Calculated properties

* diamond cubic Si (space group Fd-3m), As on Si's site next to Sb on Si's site: DFT-HSE06 pairing energy for Fermi energy at the valence band edge (positive if bound) -0.56 eV, pairing energy for Fermi energy at mid-gap (positive if bound) -0.56 eV, pairing energy for Fermi energy at the conduction band edge (positive if bound) 0.10 eV, pairing energy for neutral defects (positive if bound) 0.10 eV
* C2H5CuO4P (space group P21/c): r²SCAN+rVV10 E_form -0.9 eV per atom
* 4H-SiC (space group P63mc), As on Si's site next to Si on C's site: DFT-HSE06 (remark: As_Si–Si_C can rearrange into a lower defect; shallow levels aren't counted) minimum stable charge -1 e
* KCa₄B₃O₉ (space group Ama2, #40), self-trapped electron polaron: DFT-r2SCAN trapping energy 0.70 eV, trap level below the conduction band edge 2.87 eV, lattice deformation energy 2.17 eV
* (001)-oriented Bi₃AsSe₃ surface (space group P2₁/m, #11), terminated by BiSe over Se: r²SCAN+rVV10 E_surf 0.2 J m-2
* (100)-oriented fluorite-type Al₂Cu surface, terminated by half a layer of Cu over 2 Al: DFT-r2SCAN E_surf 1.7 J m-2
* GaMg₂CuSe₄ (space group I4̄2m, #121), vacancy on the Cu sublattice, under the most favorable growth conditions for the defect: r²SCAN with HSE06 band edges formation energy (E_F = E_g/2) 0.04 eV
* (101̄0)-oriented SmLiGe surface (space group P6̄2m, #189), terminated by Ge over Sm and, on the other side, terminated by Li over SmLiGe: DFT-r2SCAN mean specific surface energy 1.28 J m-2, isotropic part of the mean tensile surface stress 0.4 N/m
* sinoite (Si₂N₂O), P-P pair (P_Si–P_Si): DFT-HSE06 (remark: some electrons of P_Si–P_Si(-4) may be the host's own; P_Si–P_Si(-4) may not be converged; some electrons of P_Si(-3) may be the host's own) pairing energy for P_Si³⁻ + P_Si¹⁻ -> (P_Si–P_Si)⁴⁻ (positive if bound) -0.28 eV
* LaCu₀.₃₇₅Ga₀.₆₂₅O₃ (space group R3̄c, #167), disordered solid solution: DFT-HSE06 (remark: The cell didn't keep the structure that is given, since the atoms of one kind of site moved 0.19 Å together, so its values are those of a distorted form) calculated electronic band gap 2.0 eV
* InNi₂La₂ (space group Pbam, #55), dilute Cu impurity: DFT-r2SCAN (remark: it replaces Ni; with a chemical potential of -0.35 eV for the replaced atom) ΔH_sol (elemental solute reference) -0.24 eV
* Al₂O₃ (space group C2/m, #12), Li interstitial migration, θ-phase, singly positive: DFT-HSE06 migration barrier along [0 1 0] 0.37 eV
* Sr3Pt2O6 (space group C2/c), (001) surface, ending in O over SrPt, from the bulk band edges: DFT-r2SCAN conduction band minimum below the vacuum level 1.8 eV
* (301)-oriented Al₈Ge surface (space group I4/mmm, #139), terminated by Al₈Ge over Al₈Ge: DFT-r2SCAN workfunction 4.1 eV
* Mg2VN3 (space group Cmc21), N vacancy, site 8b at 0.15 0.18 0.58, in the growth that favours it most: r²SCAN with HSE06 band edges (remark: further charges may be stable) formation energy (E_F = E_g/2) 0.97 eV
* monoclinic Ga2S3 (space group Cc), self-trapped hole: DFT-r2SCAN trapping energy 0.10 eV, energy level above the valence band maximum 0.61 eV, lattice deformation energy 0.51 eV
* CsK2 (space group P63/mmc), (10-10) surface, ending in half a plane of K over 2 K and Cs2K: DFT-r2SCAN directionally averaged tensile surface stress 0.1 N/m
* Mg₂C₃ (space group C2/m, #12), vacancy on the C sublattice, Wyckoff position 2a at (0, 0, 0), chemical potentials most favourable to the defect: r²SCAN with HSE06 band edges (remark: further charges may be stable) formation energy (E_F = E_g/2) 1.81 eV
* tetradymite-type Hf2PTe2 (space group R-3m): r²SCAN+rVV10 shortest Hf–P distance 2.62 Å, shortest Hf–Te distance 2.87 Å
* (110)-oriented luzonite-type In₀.₂₅Ga₀.₇₅N surface, terminated by N over 2 Ga and, on the other side, terminated by InGaN₂ over N: DFT-r2SCAN mean specific surface energy 1.78 J m-2, occupied surface-state level above the bulk VBM 0.12 eV, isotropic part of the mean tensile surface stress -0.3 N/m
* Cu3Al (space group Pmmn), dilute V solute: DFT-r2SCAN (remark: it replaces Al) dissolution energy at saturation 0.81 eV, ΔV 0.8 Å³ per solute atom, solute magnetic moment 1.9 Bohr magnetons
* BaSr2MgSi2O8 (space group P-3m1): r²SCAN with HSE06 band edges (remark: only lower bounds) p-type doping limit above the VBM 0.71 eV, n-type doping limit below the CBM 1.39 eV
* Zr5Pb3Se (space group P63/mcm), (0001) surface, ending in Zr3Pb3 over Zr2Se: DFT-r2SCAN workfunction 3.8 eV
* RhTeAt (space group C2/m, #12): r²SCAN+rVV10 E_exfol 18.5 meV/Å^2, per-atom exfoliation energy 85 meV/atom, monolayer ionization energy 5.04 eV